Computed values

gas-phase reaction PbEt2 → PbEt + Et / a collision-limit estimate on ωB97M-V//PBE0-D3(BJ) (remark: not checked against measurements) / upper limit of log10 k∞ (k∞ in s⁻¹) at 200 °C 1.7 / upper limit of log10 k∞ (k∞ in s⁻¹) at 300 °C 4.8 / upper limit of log10 k∞ (k∞ in s⁻¹) at 400 °C 7.1
amorphous In-Zn oxide (In:Zn = 1:3), O atom (bonded to 3 Zn; to 4 Zn without the defect; 1.49 Å from the defect) at interstitial H (charge -1; as a hydroxyl; nearest metals Zn at 2.3 Å, Zn at 2.3 Å, Zn at 2.4 Å, Zn at 2.5 Å and Zn at 2.7 Å) / HSE06 on r²SCAN geometries (remark: such values missed their lab check; a learned potential made the glass; it may ionize in a larger cell; metals trap two of the electrons, and in HSE06 such forms are almost never as stable as charge +1; includes a lasting rearrangement of the glass) / electric quadrupole coupling constant C_Q of the O-17 nucleus 3.39 MHz